Computed values

- AlN (0001) face with adsorbed fluorine (F/top-layer Al atomic ratio = 0.75), surface Al atom (bonded to 3 N and F; 1.8 Å below the adsorbate-free surface's top heavy atom) beside intact adsorbed CO, 1.00 nm⁻² coverage: r²SCAN ΔSCF on r²SCAN+rVV10 geometries (remark: its lab check passed, but had no case like this; the slab has an unscreened polarization field; a bond of the surface opens) final-state component of the Al 2p3/2 CLS (referenced to the substrate line) 0.27 eV